First-principles data

- K3AuSn4 [Pmmn]: r²SCAN average atomic basin volume of potassium from Bader analysis 25.2 Å³, average atomic basin volume of gold from Bader analysis 34.3 Å³, average atomic basin volume of tin from Bader analysis 45.2 Å³
- RuTl2BrCl5 [Fmm2, No. 42]: r²SCAN+rVV10 DOS effective mass m*_DOS (holes) 6.1 m_e, effective DOS Nv (T = 300 K) 3.8e+20 cm⁻³, valence-band separation Ev1 − Ev2 within the VBM spin channel 0.48 eV
- In2TlLiI4 [P2/m, No. 10]: r²SCAN+rVV10 shifted to the HSE06 gap calculated excess of the optical onset over the energy gap 0.38 eV, direct-transition absorption onset at α = 10 × 10⁴ cm⁻¹ 2.89 eV, direct absorption coefficient at 589 nm 1.4 per μm, limiting efficiency of a 0.5-micrometre-thick solar cell based on the direct absorption spectrum 18.7 %
- CuRb2BrCl3 [Aea2, No. 41]: r²SCAN+U+rVV10 number of 4p electrons per rubidium atom in filled states 6.0, barycentre of the filled part of the Rb 4p band referenced to the valence band edge Ev -9.16 eV, number of 3d electrons per copper atom in filled states 9.4, barycentre of the filled part of the Cu 3d band referenced to the valence band edge Ev -3.42 eV, number of 4p electrons per bromine atom in filled states 5.6, barycentre of the filled part of the Br 4p band referenced to the valence band edge Ev -1.25 eV